RbBa2Cr2F11 (I4/mmm) by HSE06 hybrid DFT => theoretical energy band gap 5.9 eV
Mg2P2Se6 (R-3) by GW (G0W0 from r²SCAN) => theoretical energy band gap 3.6 eV
UMoO6 (P21/c) by HSE06 hybrid DFT => theoretical energy band gap 4.2 eV
V2CoPt6 (Fmmm) by r2SCAN meta-GGA => theoretical energy band gap 0.0 eV
garnet-type Ca3Rh2Ge3O12 by HSE06 hybrid DFT => theoretical energy band gap 3.7 eV
Na3NdEr2S6 (C2/m) by r2SCAN meta-GGA (remark: 4f levels left out) => theoretical energy band gap 2.6 eV
Cs2Ce2NpS6 (C2/m) by HSE06 hybrid DFT => theoretical energy band gap 2.4 eV
K2Tb2ZrS6 (C2/m) by HSE06 hybrid DFT (remark: 4f levels left out) => theoretical energy band gap 2.8 eV
KCu2InF8 (I422) by HSE06 hybrid DFT => theoretical energy band gap 5.5 eV
CsK2(CO3)2 (C2/m) by HSE06 hybrid DFT => theoretical energy band gap 0.0 eV
Y5Sc3Se8 (R-3m) by HSE06 hybrid DFT => theoretical energy band gap 0.0 eV
ordered YCuSn0.5Si0.5 (P-6m2) by HSE06 hybrid DFT => theoretical energy band gap 0.0 eV
PbAu2Cl8 (I422) by HSE06 hybrid DFT => theoretical energy band gap 2.2 eV
BrCl3F4 (P-1) by r²SCAN+rVV10 => theoretical energy band gap 0.0 eV
YCuGe (P6_3/mmc) by r2SCAN meta-GGA => theoretical energy band gap 0.0 eV
Rb3Na2AuSb2 (R-3m) by HSE06 hybrid DFT => theoretical energy band gap 1.4 eV
Sr2MnNbO6 (C2/c) by HSE06 hybrid DFT => theoretical energy band gap 2.7 eV
C9H14CuF3O3S (P-1) by HSE06 hybrid DFT => theoretical energy band gap 5.6 eV
Rb3Tm(BO3)2 (P-3m1) by HSE06 hybrid DFT (remark: 4f levels left out) => theoretical energy band gap 4.3 eV
Ba2CdS2I2 (I4/mmm) by HSE06 hybrid DFT => theoretical energy band gap 1.0 eV
FeUI6 (C2/m) by HSE06 hybrid DFT => theoretical energy band gap 2.5 eV
CaLaGa3O7 (Cmm2) by r2SCAN meta-GGA => theoretical energy band gap 4.0 eV
LiTl2SbO6 (R3) by HSE06 hybrid DFT => theoretical energy band gap 2.0 eV
Tl2GeF4 (Fmm2) by HSE06 hybrid DFT => theoretical energy band gap 3.5 eV
ordered YOI0.5Br0.5 (P4mm) by HSE06 hybrid DFT => theoretical energy band gap 4.5 eV
ZnInGa (F-43m) by r2SCAN meta-GGA => theoretical energy band gap 0.0 eV
AuSeO3 (P-1) by HSE06 hybrid DFT => theoretical energy band gap 1.3 eV
Rb2LiAmBr6 (Fm-3m) by HSE06 hybrid DFT => theoretical energy band gap 2.4 eV
HoMn2Ge2 (I4/mmm) by r2SCAN meta-GGA (remark: 4f levels left out) => theoretical energy band gap 0.0 eV
Rb2ZnSbH (P2_1/m) by HSE06 hybrid DFT => theoretical energy band gap 2.2 eV
CrAsSe (P2_13) by HSE06 hybrid DFT => theoretical energy band gap 1.5 eV
BaRhNp2S4 (Cmcm) by HSE06 hybrid DFT => theoretical energy band gap 0.0 eV